Computed values

Q: What does GGA-PBE give for Ti2NbTaSi4 in Pmmm (biaxial ε∥ = -0.8%, (010) plane)?
A: The distance from Si to its farthest first-shell neighbor is 2.989 angstrom and the (010) out-of-plane strain is 0.673 %.